| compound | symmetry | system | method | remark | result | experiment |
|---|---|---|---|---|---|---|
| rhombohedral GeSc2S4 | R3m | - | r²SCAN+rVV10 | - | density 3.160 g/cm³; mean distance to the nearest neighbour 2.496 Å; lattice constant a 3.662 Å; lattice constant c 39.47 Å; mean distance from the S site to its first shell of neighbours 2.563 Å | - |
| cubic AuTi3N | Pm-3m | +2% equibiaxial strain in (001) | r²SCAN | - | density 8.255 g/cm³; mean distance to the nearest neighbour 2.232 Å; shortest distance from N to its first shell of neighbours 2.023 Å; longest distance from N to its first shell of neighbours 2.099 Å; strain normal to the (001) plane -1.725 % | - |
| tetragonal CuWHf | P4/nmm | - | GGA-PBEsol | - | density 14.83 g/cm³; mean distance to the nearest neighbour 2.678 Å; lattice constant a 3.220 Å; lattice constant c 9.197 Å; mean distance from the W site to its 14 nearest neighbours 2.975 Å | - |
| orthorhombic ZnCuAuPt | Pmmm | - | GGA-PBEsol | - | density 15.35 g/cm³; mean distance to the nearest neighbour 2.659 Å; lattice constant a 3.630 Å; lattice constant b 3.886 Å; lattice constant c 3.994 Å; mean distance from the Pt site to its 12 nearest neighbours 2.715 Å | - |
| monoclinic CrAl2Y6N3 | C2/m | - | r²SCAN | not the ground state | density 4.666 g/cm³; mean distance to the nearest neighbour 2.592 Å; lattice constant a 6.038 Å; lattice constant b 10.46 Å; lattice constant c 7.942 Å; β of the conventional cell 104.8 ° | - |
| trigonal GaNaTe2 | P-3m1 | - | r²SCAN | - | density 5.249 g/cm³; mean distance to the nearest neighbour 2.944 Å; lattice constant a 4.117 Å; lattice constant c 7.498 Å; mean distance from the Ga site to its 6 nearest neighbours 2.851 Å | - |
| monoclinic NbNi2PO7 | Cm | - | HSE | not the ground state | density 4.485 g/cm³; mean distance to the nearest neighbour 1.727 Å; lattice constant a 6.361 Å; lattice constant b 8.457 Å; lattice constant c 4.969 Å; β of the conventional cell 101.9 ° | - |
| stannite Cu2HgSnSe4 | I-42m | - | r²SCAN | - | density 6.410 g/cm³; mean distance to the nearest neighbour 2.473 Å; lattice constant a 5.864 Å; lattice constant c 11.48 Å; mean distance from the Hg site to its 4 nearest neighbours 2.685 Å | density 6.47 g/cm³ (tetragonal), a = 5.814 Å (tetragonal) |
| Pb3GeSn2 | P3m1 | - | r²SCAN | - | density 7.074 g/cm³; mean distance to the nearest neighbour 2.806 Å; lattice constant a 4.677 Å; lattice constant c 11.55 Å; mean distance from the Pb site to its 4 nearest neighbours 2.903 Å | - |
| trigonal ZnSnS2 | P-3m1 | - | r²SCAN | - | density 5.046 g/cm³; mean distance to the nearest neighbour 2.663 Å; lattice constant a 3.778 Å; lattice constant c 6.607 Å; mean distance from the Zn site to its 12 nearest neighbours 3.101 Å | - |
| Cs2Ca2Br5Cl | Amm2 | - | r²SCAN | - | density 3.598 g/cm³; mean distance to the nearest neighbour 2.990 Å; lattice constant a 5.761 Å; lattice constant b 11.01 Å; lattice constant c 11.36 Å; mean distance from Cl to its 2 nearest neighbours 2.694 Å | - |
| Sn3STe2Se3 | P1 | - | rVV10 | - | density 5.734 g/cm³; mean distance to the nearest neighbour 2.772 Å; lattice constant a 6.973 Å; lattice constant b 7.009 Å; lattice constant c 7.211 Å; mean distance from Se to its 3 nearest neighbours 2.813 Å | - |
| tetragonal CuSrGe2Si | I4mm | - | r²SCAN | - | density 5.622 g/cm³; mean distance to the nearest neighbour 2.608 Å; lattice constant a 4.390 Å; lattice constant c 9.948 Å; mean distance from the Cu site to its 5 nearest neighbours 2.478 Å | - |
| hexagonal Ni6NbSi | P-6m2 | - | r²SCAN | - | density 8.732 g/cm³; mean distance to the nearest neighbour 2.476 Å; lattice constant a 5.030 Å; lattice constant c 4.107 Å; mean distance from the Si site to its 12 nearest neighbours 2.512 Å | - |
| LaPtC2 | Amm2 | - | GGA-PBEsol | - | density 9.815 g/cm³; mean distance to the nearest neighbour 1.925 Å; lattice constant a 3.944 Å; lattice constant b 4.704 Å; lattice constant c 6.529 Å; mean distance from the Pt site to its 4 nearest neighbours 2.106 Å | - |
| triclinic Nb2Pd3O8 | P-1 | - | r²SCAN | - | density 6.046 g/cm³; mean distance to the nearest neighbour 1.943 Å; lattice constant a 5.123 Å; lattice constant b 5.556 Å; lattice constant c 6.597 Å; mean distance from the Pd site to its 4 nearest neighbours 2.027 Å | - |
| tetragonal Al2Zn2Gd | I4/mmm | - | GGA-PBEsol | - | density 6.289 g/cm³; mean distance to the nearest neighbour 2.591 Å; lattice constant a 4.079 Å; lattice constant c 10.85 Å; mean distance from the Gd site to its 16 nearest neighbours 3.256 Å | - |
| monoclinic Cd2ZnRh6Ba3 | C2/m | - | r²SCAN | - | density 7.342 g/cm³; mean distance to the nearest neighbour 2.680 Å; lattice constant a 7.945 Å; lattice constant b 13.77 Å; lattice constant c 6.064 Å; β of the conventional cell 115.8 ° | - |
| monoclinic Fe10TiHf | C2/m | - | r²SCAN | doubtful | density 8.602 g/cm³; mean distance to the nearest neighbour 2.479 Å; lattice constant a 8.279 Å; lattice constant b 8.126 Å; lattice constant c 4.955 Å; β of the conventional cell 114.6 ° | - |
| cubic Hg3ZnTe4 | P-43m | - | r²SCAN | - | density 7.268 g/cm³; mean distance to the nearest neighbour 2.734 Å; lattice constant a 6.456 Å; mean distance from the Zn site to its 4 nearest neighbours 2.670 Å | - |
| rhombohedral WMg2CaO6 | R3 | - | r²SCAN | - | density 5.326 g/cm³; mean distance to the nearest neighbour 1.980 Å; lattice constant a 5.282 Å; lattice constant c 14.27 Å; mean distance from Mg to its 3 nearest neighbours 2.045 Å | - |
| monoclinic Sc6N3S2O | C2/m | - | r²SCAN | - | density 4.065 g/cm³; mean distance to the nearest neighbour 2.282 Å; lattice constant a 5.760 Å; lattice constant b 9.955 Å; lattice constant c 5.896 Å; β of the conventional cell 108.8 ° | - |
| orthorhombic TlCs2Cl3 | Immm | - | r²SCAN | - | density 4.043 g/cm³; mean distance to the nearest neighbour 3.337 Å; lattice constant a 4.798 Å; lattice constant b 6.832 Å; lattice constant c 14.45 Å; mean distance from the Cs site to its 6 nearest neighbours 3.457 Å | - |
| MgAl | P4/mmm | - | r²SCAN | - | density 2.258 g/cm³; mean distance to the nearest neighbour 2.972 Å; lattice constant a 2.972 Å; lattice constant c 4.271 Å; mean distance from the Mg site to its 12 nearest neighbours 2.988 Å | - |
| TbRu2B2 | I4/mmm | - | GGA-PBEsol | - | density 9.171 g/cm³; mean distance to the nearest neighbour 2.293 Å; lattice constant a 3.884 Å; lattice constant c 9.186 Å; mean distance from the Ru site to its 4 nearest neighbours 2.114 Å | - |
| orthorhombic Hf3B4 | Immm | - | r²SCAN | - | density 11.83 g/cm³; mean distance to the nearest neighbour 2.124 Å; lattice constant a 3.179 Å; lattice constant b 3.495 Å; lattice constant c 14.62 Å; mean distance from the Hf site to its first shell of neighbours 2.536 Å | - |
| trigonal WZrBaO6 | P312 | - | r²SCAN | - | density 5.896 g/cm³; mean distance to the nearest neighbour 2.032 Å; lattice constant a 5.415 Å; lattice constant c 5.639 Å; mean distance from the Zr site to its 6 nearest neighbours 2.089 Å | - |
| orthorhombic CdZnTe2 | Pmn21 | - | r²SCAN | - | density 5.587 g/cm³; mean distance to the nearest neighbour 2.712 Å; lattice constant a 4.483 Å; lattice constant b 7.878 Å; lattice constant c 7.287 Å; mean distance from Zn to its 4 nearest neighbours 2.683 Å | - |
| monoclinic TlSbF4 | C2 | - | r²SCAN | - | density 5.712 g/cm³; mean distance to the nearest neighbour 2.115 Å; lattice constant a 7.782 Å; lattice constant b 4.869 Å; lattice constant c 6.377 Å; β of the conventional cell 104.6 ° | - |
| orthorhombic Fe8WMo | Cmmm | - | r²SCAN | - | density 9.748 g/cm³; mean distance to the nearest neighbour 2.500 Å; lattice constant a 4.120 Å; lattice constant b 14.58 Å; lattice constant c 4.120 Å; mean distance from Mo to its 14 nearest neighbours 2.727 Å | - |
| tetragonal GaAlP2 | P-4m2 | (1,1) superlattice | r²SCAN | - | density 3.226 g/cm³; mean distance to the nearest neighbour 2.367 Å; lattice constant a 3.867 Å; lattice constant c 5.463 Å; mean distance from Ga to its 4 nearest neighbours 2.367 Å; mean distance from Al to its 4 nearest neighbours 2.367 Å | - |
| monoclinic Sr2H4SeS3 | Cm | - | r²SCAN+D3(BJ) | - | density 2.636 g/cm³; mean distance to the nearest neighbour 1.696 Å; lattice constant a 14.31 Å; lattice constant b 4.671 Å; lattice constant c 8.089 Å; β of the conventional cell 124.4 ° | - |